Simulation summary

r²SCAN+rVV10//rev-vdW-DF2 run on adsorbed TaI5 reacting with adsorbed H to give adsorbed TaI4 plus adsorbed HI on the Al-terminated (110) surface of Al3Ta precovered with 17.2 H per nm², lateral cell area: 1.4 nm² (remark: the same calculation in rev-vdW-DF2 missed its lab check on clean surfaces' barriers; the surface itself rearranges; it may split as it lands; the barrier may be too high, as the path starts above the reactants' lowest state; the layer rearranges into a higher form than its reference, and a lower one may exist; the search may have missed a lower arrangement of the layer; may include a further rebuilding of the surface; the path's real top is probably higher; only an estimate, as no saddle converged) finished: activation barrier from the separately adsorbed reactants = 3.40 eV
RPBE on r²SCAN geometries run on Zn interstitial in a-Ti35Al15N50, geometry-optimized from the largest cavities, site average (remark: not checked against measurements; a learned potential made the glass) finished: solution energy (against bulk Zn) = 1.46 eV
PBEsol on r²SCAN geometries run on Mo interstitial in a-Y2Si2O7, q = +2, midgap Fermi level, mean over the most stable site in each supercell (remark: not checked against measurements; a learned potential made the glass) finished: solution energy (against bulk Mo) = 3.09 eV, solution energy (against a free Mo atom) = -4.03 eV
HSE06 ΔSCF on r²SCAN+rVV10 geometries run on amorphous Si3N4 slab with 4.3 F/nm² and 4.3 NH/nm² on its surface, surface N atom (bonded to H and Si, and to C of the adsorbate; 0.2 Å below the adsorbate-free surface's top heavy atom) beside reacted CO (inserted into a surface Si-N bond), θ = 0.86 nm⁻² (remark: its lab check passed, but had no case like this; one small patch, and a learned potential made the glass; the surface is metastable, as it has a lower form; other products may be lower) finished: core-level N 1s binding energy (from the vacuum level of the adsorbate-free surface, calibrated to one measured line) = 403.96 eV, core-level N 1s binding-energy shift (relative to the substrate's own line) = 1.05 eV
PBEsol ΔSCF on r²SCAN+rVV10 geometries run on clean (100)-oriented TiN surface, Se atom (bonded to 2 H, and to Ti of the surface) of intact adsorbed H2Se, θ = 0.86 nm⁻² (remark: its lab check passed, but had no case like this; its calibration, in a metal, may not carry over) finished: core-level Se 3d5/2 binding energy (from the Fermi level, calibrated to one measured line) = 56.57 eV
rev-vdW-DF2 run on Al(N(CH3)2)3 adsorbed on Al/Ni-terminated NiAl(110) precovered with 3.7 PF3 per nm², lateral cell area: 1.64 nm² (remark: this method missed its lab check on clean surfaces; the layer rearranges into a higher form than its reference, and a lower one may exist) finished: adsorption energy (negative if bound) = -1.31 eV, change in adsorption energy from the clean surface (positive if weaker) = 1.26 eV
optB88-vdW//rev-vdW-DF2 run on reaction Zr(CH3O)(MeCp)* → Zr(CH3O)* + (MeCp)* on Al-terminated D023-ZrAl3(110) (remark: the same calculation in rev-vdW-DF2 missed its lab check; DFT didn't follow the whole path; the saddle is mainly another motion than the bond's breaking) finished: activation barrier from the adsorbed reactant = 1.88 eV
HSE06 ΔSCF on r²SCAN+rVV10 geometries run on Si0.5Ge0.5(100)-p(2×2) (clean, asymmetric-dimer model), surface Si atom (bonded to 2 Si and Ge, and to O of the adsorbate; 0.7 Å below the adsorbate-free surface's top heavy atom) beside intact adsorbed iPrOH, θ = 0.82 nm⁻² (remark: one random arrangement of the alloy) finished: core-level Si 2p3/2 binding energy (from the vacuum level of the adsorbate-free surface, calibrated to one measured line) = 105.12 eV, core-level Si 2p3/2 binding-energy shift (relative to the substrate's own line) = 0.89 eV